DFT results

| compound | space group | theory | atomic volume [Å^3/atom] |
|---|---|---|---|
| tetragonal BaPt2As | I-42d, tetragonal | PBEsol | 27.2 |